Computed values

When orthorhombic Ga1 Pd1 Sc1 (space group Pnma) is calculated with DFT-r2SCAN, the phonon cutoff energy is 33 meV.
We ran DFT-r2SCAN on orthorhombic B4 Ca3 H12 O3 (space group Cmc21) (remark: signs depend on the cell's orientation) and found that its electrooptic constant r13 is -0.67 pm/V, its electrooptic constant r51 is -0.47 pm/V, its electrooptic constant r33 is 0.35 pm/V, its electrooptic constant r42 is 0.03 pm/V and its electrooptic constant r23 is 0.00 pm/V.
When orthorhombic Hf1 Mg1 N2 (space group Pnma) is calculated with DFT-r2SCAN, the highest LO frequency of the IR-active modes is 774 1/cm.
When tetragonal Ge1 Li2 S4 Sr1 (space group I-42m) is calculated with DFT-r2SCAN, the formation energy from the elements is -1.4 eV atom⁻¹.